Simulation summary

| compound | space group | theory | remark | magnetization M [μ_B/atom] |
|---|---|---|---|---|
| F1 Mn2 N1 | Cmcm, orthorhombic | r²SCAN | - | 0.40 |
| cobalt tin oxide CoSn2O6 | P21212, orthorhombic | r2SCAN+U+rVV10 | - | 0.00 |
| B2 Fe1 O6 Ti1 | P1, triclinic | r2SCAN+U | - | 0.00 |
| Sb1 Se4 Si1 | C2/m, monoclinic | r2SCAN+rVV10 | - | 0.00 |
| gallium sulfide GaS2 | Cc, monoclinic | r2SCAN+rVV10 | - | 0.00 |
| hafnium titanium nitride Hf3TiN5 | Cmc21, orthorhombic | r²SCAN | - | 0.00 |
| hafnium titanium iron carbide Hf6Ti20FeC27 | Fm-3m, cubic | r²SCAN | - | 0.05 |
| barium ruthenium phosphide Ba3Ru2P4 | I4/mmm, tetragonal | r²SCAN | the magnetic order is undecided | 0.09 |